Simulation summary

Neutral Vac_C in HfZrCN in P3m1, trigonal (supercell size: 36 atoms) was studied in DFT-PBE, where its density of states within about 0.4 eV of the Fermi level equals 0.280 states/eV per atom.

Within DFT-PBE, Li6CdTl5 in P3m1 is found to have a density of states within about 0.4 eV of the Fermi level of 0.333 states/eV per atom.